Computed values

cubic Rh3MgB in Pm-3m, No. 221, B(Rh)^{0}, 35-atom cell
functional: r2SCAN
average outward breathing displacement of the defect's nearest neighbours: -1.103 Å
maximum host-atom displacement: 1.162 Å

rhombohedral SrLi4As2(11-20) in R-3m, No. 166, 8.7 Å film
functional: PBEsol
ionization potential: 3.75 eV

cubic Co4Mg3Si4 in I-43m, No. 217
functional: r2SCAN
D(E) averaged from about 0.4 eV below to about 0.4 eV above EF: 0.406 states/eV per atom

Zr3IrRh2Zn3 in P-62m, (10-10) surface, 12.6 Å film
functional: PBEsol
work function: 4.02 eV